Computed values

Task: estimate the HSE06 (partly with r2SCAN force constants) + T-matrix and Boltzmann transport result for a substitutional silicon dopant (Si_C) in diamond (C) (neutral charge state, defect density 1×10²⁰ cm⁻³) (remark: the same calculation in r2SCAN missed its lab check).
Answer: mean phonon-defect scattering rate from the mass change alone (4 THz) 0.078 ns⁻¹, mean phonon-defect scattering rate from the mass change alone (6 THz) 0.46 ns⁻¹, mean phonon-defect scattering rate from the mass change alone (8 THz) 1.8 ns⁻¹, mean phonon-defect scattering rate from the mass change alone (12 THz) 20 ns⁻¹, mean phonon-defect scattering rate from the mass change alone (16 THz) 100 ns⁻¹ and mean phonon-defect scattering rate from the mass change alone (24 THz) 57 ns⁻¹

Q: What does DFT-LDA give for tetragonal (P42/nmc) ZrO2 with N on 3.12% of the anion sites and H on 3.12% of the anion sites (σ = 0, Zr₃₂O₆₀N₂H₂ supercell) (remark: not checked against measurements)?
A: The shortest edge of the pseudocubic cell is 5.028 Å, the middle edge of the pseudocubic cell is 5.034 Å and the longest edge of the pseudocubic cell is 5.094 Å.

Q: What does RPBE on rescaled r2SCAN geometries give for a free-standing 1.17 nm thick (11-20) film of TaN [P-6m2] (8 atomic layers) (remark: this method missed its lab check on elements' work functions)?
A: The work function is 4.15 eV.

Q: What does ωB97M-V//ωB97X-D3(BJ) give for the gas-phase dissociation SnF(dmamp)⁻ (rearranged) → Sn(dmamp)⁻ (rearranged) + F (dmamp: 1-dimethylamino-2-methyl-2-propoxo) (remark: not checked against measurements)?
A: The dissociation energy at 0 K is 5.28 eV.

Task: estimate the PBEsol ΔSCF on r2SCAN geometries result for an added Si atom (bonded to 4 O at 1.61 to 1.66 Å; 3.2 Å into the amorphous HfO2 from the electrode's outer plane) at Si on Hf's site (3.2 Å into the amorphous HfO2 from the electrode's outer plane) in a stack of Ti₃AlC(001)/a-HfO₂/Ti₃AlC(001) MIM structure (remark: atoms' shifts narrowly missed their lab check; one small model of the interface; the stack's own moments are left out; the oxide's binding energies are probably too high).
Answer: core-level Si 2p binding energy (from the Fermi level, calibrated to one measured line) 103.46 eV

Q: What does scalar-relativistic r2SCAN give for a single gas-phase pair of neutral Mn and Xe atoms (lowest-energy electronic solution found, vs. two non-interacting atoms) (remark: not checked against measurements)?
A: The interaction energy (3.5 Å apart) is 0.099 eV and the interaction energy (3.75 Å apart) is 0.048 eV.

Q: What does PBEsol ΔSCF on r2SCAN+rVV10 geometries give for a surface Mo atom (bonded to H, O and 10 Mo; 1.2 Å below the adsorbate-free surface's top heavy atom) beside reacted imidazole (split into C3H3N2 (on Mo) and H (on Mo)) on (110) surface of molybdenum with a 2×1 superstructure of oxygen in threefold hollows at half-monolayer coverage (adsorbed at a surface density of 0.89 × 10¹⁴ per cm²) (remark: its lab check passed, but had no case like this; other products may be lower)?
A: The core-level Mo 3d5/2 binding energy (from the Fermi level, calibrated to one measured line) is 228.00 eV and the core-level Mo 3d5/2 binding-energy shift (relative to the substrate's own line) is 0.11 eV.

Q: What does DFT (r2SCAN) give for A15 Mo₃Sn [Pm3̄n] (r2SCAN-relaxed structure)?
A: The mean Fermi velocity is 5.79 ×10⁵ m/s.

Q: What does scalar-relativistic r2SCAN give for a single gas-phase pair of neutral Sn and Pt atoms (lowest electronic state found, interaction energy divided by the bare nuclear Coulomb repulsion) (remark: not checked against measurements; lacks spin-orbit coupling, which matters here)?
A: The screening function (1.8 Å apart) is 0.000117, the screening function (2 Å apart) is -7.94e-05 and the screening function (2.2 Å apart) is -0.000165.

Task: estimate the LAK on r2SCAN geometries result for a Ga atom (bonded to 5 O; 3.87 Å from the defect) at an O vacancy holding two H (charge 0; as two H on metals; the missing O was bonded to 3 In; nearest metals In at 2.1 Å, In at 2.1 Å, In at 2.1 Å, Ga at 3.2 Å and Zn at 3.7 Å) in amorphous In-Ga-Zn oxide (In:Ga:Zn = 1:2:1) (remark: such values missed their lab check; a learned potential made the glass).
Answer: quadrupole coupling C_Q of ⁷¹Ga -10.1 MHz

Q: What does DFT (r2SCAN) give for Ta [Im-3m] (in uniaxial strain normal to (111), lateral lattice held) (remark: past the first instability in r2SCAN)?
A: The true tensile stress (at 27% tensile strain) is 33.6 GPa, the true tensile stress (at 30% tensile strain) is 34.8 GPa, the true tensile stress (at 33% tensile strain) is 35.6 GPa, the true tensile stress (at 36% tensile strain) is 36.2 GPa, the true tensile stress (at 39% tensile strain) is 36.6 GPa and the true tensile stress (at 42% tensile strain) is 36.7 GPa.

Q: What does PBEsol on r2SCAN+rVV10 geometries give for a freestanding (100)-oriented Hf₀.₅Zr₀.₅O₂ thin film 6 cation layers thick, cut from the ferroelectric orthorhombic Pca2_1 phase (polar axis c, Hf and Zr in alternate planes, 1×2 cell, bare, doped with 2 Gd for Hf and 1 O vacancy per 51 Å² cell, dopants in the second cation layer at the face with the lower vacuum level before doping) (remark: the same calculation in r2SCAN+rVV10 missed its lab check; the doped film is only metastable; the doped film is only metastable with the dopants in the middle)?
A: The segregation energy from the film's middle (negative if favorable) is -0.076 eV per Gd.